* ErMn₂Ge₂ [I4/mmm]: r2SCAN meta-GGA states at the Fermi level per eV per atom of its element (Er 5d) 0.63, states at the Fermi level per eV per atom of its element (Mn 3d) 0.64, states at the Fermi level per eV per atom of its element (Ge 4s) 0.029, states at the Fermi level per eV per atom of its element (Ge 4p) 0.18
* Li₂Mg₂Rh₂InGa [P4̄m2]: r2SCAN meta-GGA states at the Fermi level per eV per atom of its element (Rh 4d) 0.59, states at the Fermi level per eV per atom of its element (In 5s) 0.067, states at the Fermi level per eV per atom of its element (In 5p) 0.65, states at the Fermi level per eV per atom of its element (Ga 4s) 0.052, states at the Fermi level per eV per atom of its element (Ga 4p) 0.66
* Fe₃RhPt₂ [P4/mmm]: r2SCAN meta-GGA states at the Fermi level per eV per atom of its element (Fe 3d) 0.63, states at the Fermi level per eV per atom of its element (Rh 4d) 0.43, states at the Fermi level per eV per atom of its element (Pt 5d) 0.25
* FePd2Pt [P21/m]: r2SCAN meta-GGA states at the Fermi level per eV per atom of its element (Fe 3d) 0.69, states at the Fermi level per eV per atom of its element (Pd 4d) 0.37, states at the Fermi level per eV per atom of its element (Pt 5d) 0.34
* CuSiP₂ [I4̄2d]: r2SCAN meta-GGA states at the Fermi level per eV per atom of its element (Cu 3d) 0.49, states at the Fermi level per eV per atom of its element (Si 3p) 0.12, states at the Fermi level per eV per atom of its element (P 3p) 0.76
* Sc₄Pt₂Sn [P6₃/mmc]: r2SCAN meta-GGA states at the Fermi level per eV per atom of its element (Sc 3d) 0.42, states at the Fermi level per eV per atom of its element (Pt 5d) 0.11, states at the Fermi level per eV per atom of its element (Sn 5s) 0.007, states at the Fermi level per eV per atom of its element (Sn 5p) 0.16
* La2PdSn2 [C2/m]: r2SCAN meta-GGA states at the Fermi level per eV per atom of its element (La 5d) 0.84, states at the Fermi level per eV per atom of its element (La 4f) 0.060, states at the Fermi level per eV per atom of its element (Pd 4d) 0.18, states at the Fermi level per eV per atom of its element (Sn 5s) 0.014, states at the Fermi level per eV per atom of its element (Sn 5p) 0.24
* Mg₂NiGe₂ [C2/m]: r2SCAN meta-GGA states at the Fermi level per eV per atom of its element (Ni 3d) 0.42, states at the Fermi level per eV per atom of its element (Ge 4s) 0.033, states at the Fermi level per eV per atom of its element (Ge 4p) 0.40
* Ca₃Au₄Zn₂In₂ [P3̄m1]: r2SCAN meta-GGA states at the Fermi level per eV per atom of its element (Ca 3d) 0.42, states at the Fermi level per eV per atom of its element (Au 5d) 0.051, states at the Fermi level per eV per atom of its element (Zn 3d) 0.004, states at the Fermi level per eV per atom of its element (In 5s) 0.057, states at the Fermi level per eV per atom of its element (In 5p) 0.48
* Sc₄Ir₂PtZn [R3̄m]: r2SCAN meta-GGA states at the Fermi level per eV per atom of its element (Sc 3d) 0.29, states at the Fermi level per eV per atom of its element (Ir 5d) 0.33, states at the Fermi level per eV per atom of its element (Pt 5d) 0.22, states at the Fermi level per eV per atom of its element (Zn 3d) 0.007
* VCo2Ir [P4/mmm]: r2SCAN meta-GGA states at the Fermi level per eV per atom of its element (V 3d) 0.31, states at the Fermi level per eV per atom of its element (Co 3d) 0.89, states at the Fermi level per eV per atom of its element (Ir 5d) 0.34
* La₂₁Mn₈C₁₂Sb₇ [Fm3̄m]: r2SCAN meta-GGA states at the Fermi level per eV per atom of its element (La 5d) 0.62, states at the Fermi level per eV per atom of its element (La 4f) 0.055, states at the Fermi level per eV per atom of its element (Mn 3d) 0.69, states at the Fermi level per eV per atom of its element (C 2p) 0.090, states at the Fermi level per eV per atom of its element (Sb 5s) 0.004, states at the Fermi level per eV per atom of its element (Sb 5p) 0.042